Q: What does PET-OMat-S (machine-learned potential) give for Sn3GeSi2 in Cm?
A: The G<sub>Hill</sub> is 30.38 GPa, the VRH-averaged elastic modulus E is 75.62 GPa, the Voigt-Reuss-Hill Poisson ratio ν<sub>VRH</sub> is 0.245, the Vickers hardness predicted by an empirical model is 4.587 GPa, the polycrystalline longitudinal elastic wave velocity v<sub>l</sub> is 4.357 km/s and the transverse acoustic velocity v<sub>T</sub> in polycrystalline form is 2.533 km/s.

Task: estimate the PBEsol result for a substitutional Ga impurity at the Al site (GaAl) (site 2 of 5) in Al<sub>9</sub>NbTi<sub>2</sub> in C2/m, monoclinic (1 of 27 replaced).
Answer: substitutional energy -0.04 eV

Task: estimate the PBEsol result for Rb2K2BeAs2 in R-3m.
Answer: CBM effective mass 0.26 m_e

Q: What does HSE06+D3(BJ) give for a substitutional Bi impurity at the Ti site (BiTi) (3-fold site) in Mo<sub>2</sub>Ti<sub>2</sub>S<sub>7</sub>Te in P3m1, trigonal (1 of 8 replaced) (remark: doubtful: it includes the strain energy of another functional's geometry)?
A: The substitutional energy is 4.67 eV.

Q: What does HSE06 give for Al<sub>3</sub>MnZr<sub>3</sub>Si<sub>2</sub> in P-62m, hexagonal?
A: The near-Fermi-level density of states (DOS, window half-width ≈ 0.4 eV) is 0.336 states/eV per atom.

Q: What does r²SCAN+rVV10 give for a free-standing 2D crystal of Sn<sub>4</sub>Ge<sub>4</sub>Se<sub>5</sub>Te<sub>3</sub> in Pm, monoclinic (1L) (remark: doubtful: the cells may differ in a second way, such as a distortion that only some of them made, so their differences needn't come from the stated change)?
A: The CBM effective mass is 0.22 m_e.

Task: estimate the HSE06 result for Ba substituting for Ca (site 2 of 3) in SrCa3Hf4O12 in Pm (1 in 6).
Answer: computed maximum bandgap in the neighbourhood of the Fermi energy 5.983 eV and computed E<sub>gap</sub> (HOMO-LUMO) 5.983 eV

Task: estimate the HSE06 result for a neutral C vacancy (VC) in Mo<sub>2</sub>C in Pnnm, orthorhombic (supercell of 24 atoms, under molybdenum-rich conditions) (remark: doubtful: it includes the strain energy of another functional's geometry).
Answer: defect formation enthalpy ΔH<sub>f</sub> 0.96 eV

Task: estimate the PBEsol result for InMo<sub>5</sub>V<sub>6</sub> in Immm, orthorhombic.
Answer: bulk modulus 221 GPa

Q: What does PBEsol give for S substituting for Se (next to 1 Cu and 2 In) in CuIn4AlSe8 in P-42m (1 in 16)?
A: The computed maximum bandgap in the neighbourhood of the Fermi energy is 0.296 eV and the computed E<sub>gap</sub> (HOMO-LUMO) is 0.296 eV.

Q: What does r2SCAN give for Sb substituting for Bi in BiTlF6 in R-3 (1 in 4)?
A: The computed maximum bandgap in the neighbourhood of the Fermi energy is 1.845 eV and the computed E<sub>gap</sub> (HOMO-LUMO) is 1.845 eV.

Task: estimate the r2SCAN result for the (11-20) face of InTi<sub>4</sub>SiC<sub>2</sub> in P-6m2, hexagonal (thickness t = 7.7 Å).
Answer: surface energy γ 2.36 J/m²

Q: What does r²SCAN+rVV10 give for a neutral V interstitial in NbVI6 in P-31m (24-atom cell, from the pure elements) (remark: doubtful)?
A: The defect formation enthalpy ΔH<sub>f</sub> is -0.24 eV.

Task: estimate the r2SCAN result for a substitutional S impurity at the Se site (SSe) in PtHf<sub>6</sub>Se<sub>2</sub> in P31m, trigonal (1 of 12 replaced).
Answer: near-Fermi-level density of states (DOS, window half-width ≈ 0.4 eV) 0.515 states/eV per atom

Task: estimate the r²SCAN+rVV10 result for stannite-type ZnCu<sub>2</sub>GeS<sub>4</sub>.
Answer: computed maximum bandgap in the neighbourhood of the Fermi energy 0.792 eV and computed E<sub>gap</sub> (HOMO-LUMO) 0.792 eV
In the lab, it shows a band gap of 2.25 eV (stannite, 300 K, direct).

Q: What does r2SCAN give for S substituting for O (site 2 of 2) in V3MoO6 in R3 (1 in 24) (remark: doubtful)?
A: The near-Fermi-level density of states (DOS, window half-width ≈ 0.4 eV) is 0.397 states/eV per atom, the near-E<sub>F</sub> spin polarization is 74.44 %, the net μ<sub>spin</sub> per cell is 12 Bohr magnetons and the maximum spin magnetic moment on a single atom is 1.648 Bohr magnetons.